DFT results

Compound, Space group, System, Theory, WF [eV]
(10-10) Sr₂PtIn₆ surface, P-3m1, 5.7 Å slab, GGA-PBEsol, 2.9
(10-11) Pt₄Ag surface, R-3m, 4.8 Å slab, r²SCAN+D3(BJ)-ATM, 5.6